DFT results

RbKSb₂S₄ (space group C2)
functional: DFT-PBEsol
CBM effective mass: 0.50 m0

ordered Ba₀.₈Ca₀.₂Se (space group I4/mmm)
functional: DFT-PBEsol
remark: doubtful
CBM effective mass: 0.41 m0

barium indium phosphide (BaInP) (space group P3m1)
functional: BLYP+D3
CBM effective mass: 0.54 m0

Fr2CaCl4 (space group I4/mmm)
functional: DFT-PBEsol
CBM effective mass: 0.36 m0

Rb₂ZrF₄Cl₂ (space group C2/m)
functional: hybrid DFT (HSE06)
CBM effective mass: 4.52 m0

CsK₂Au₃Bi₂ intermetallic (space group R-3m)
functional: DFT (r2SCAN)
CBM effective mass: 0.23 m0

rubidium palladium hydride (Rb₂PdH₆) (space group Fm-3m)
functional: DFT (r2SCAN)
CBM effective mass: 0.70 m0

Mg2Zn2Se3Te (space group Pm)
functional: DFT (LDA)
CBM effective mass: 0.12 m0

SrCa₂SSe₂ (space group Immm)
functional: vdW-DF3-opt1
remark: doubtful
CBM effective mass: 0.39 m0

strontium magnesium bromide (SrMgBr₂) (space group R-3m)
functional: LDA (VWN)
CBM effective mass: 0.39 m0

K₆Cu₂IBr₃ (space group C2)
functional: r2SCAN+D4
CBM effective mass: 0.92 m0

ordered Hf₀.₇₅Zr₀.₂₅O₂ (space group P2/m)
functional: vdW-DF3-opt1
CBM effective mass: 0.93 m0

aluminum indium gallium arsenide (Al₂InGa₂As₅) (space group Cm)
functional: DFT-PBEsol
CBM effective mass: 0.05 m0

Zn5S4Te (space group I-4)
functional: DFT (LDA)
CBM effective mass: 0.14 m0

In₃GaTeS₃ (space group Pm)
functional: r2SCAN+D3(BJ)
CBM effective mass: 0.45 m0

FrRbAg₂TeSe (space group C2/m)
functional: SG4
remark: doubtful: the gap is so narrow that the bands may be inverted
CBM effective mass: 0.04 m0

RbYSTe (space group R3m)
functional: LAK
CBM effective mass: 0.57 m0

Cd₆S₃Se₂Te (space group P3m1)
functional: TASK
CBM effective mass: 0.18 m0

CdGa₄P₄Se (space group R3m)
functional: mBEEF
CBM effective mass: 0.14 m0

CsZnSbBr6 (space group P312)
functional: SCAN+rVV10
remark: doubtful
CBM effective mass: 1.51 m0

BaCa₈As₅P (space group P1)
functional: DFT-PBEsol
remark: doubtful
CBM effective mass: 0.69 m0

magnesium cadmium zinc sulfide (MgCdZn₂S₄) (space group I-42m)
functional: DFT (r2SCAN)
CBM effective mass: 0.21 m0

magnesium aluminum titanium oxide (MgAl₂TiO₆) (space group R-3)
functional: hybrid DFT (HSE06)
remark: doubtful
CBM effective mass: 3.69 m0

silver scandium chloride (Ag₃ScCl₆) (space group R-3)
functional: DFT (r2SCAN)
remark: doubtful
CBM effective mass: 1.98 m0

MgCd2Zn2S5 (space group Imm2)
functional: mBJ
CBM effective mass: 0.30 m0

strontium yttrium scandium telluride (SrYScTe₄) (space group P2/m)
functional: DFT (r2SCAN)
CBM effective mass: 0.41 m0

ordered Sc₀.₅In₀.₅N (space group C2/m)
functional: DFT (LDA)
CBM effective mass: 0.44 m0

YLuH4S4Cl2 (space group Pm)
functional: DFT (r2SCAN)
CBM effective mass: 0.76 m0

AlNbO₄ (aluminium niobate) (space group I-4m2)
functional: DFT (r2SCAN)
remark: doubtful
CBM effective mass: 0.57 m0

Al₃NPAs (space group Imm2)
functional: r2SCAN-L
CBM effective mass: 0.21 m0

potassium palladium oxide (K₂PdO₂) (space group Cmc2₁)
functional: DFT (r2SCAN)
remark: doubtful
CBM effective mass: 2.18 m0

K₂TlAsCl₆ (space group R3)
functional: DFT-PBEsol
CBM effective mass: 0.51 m0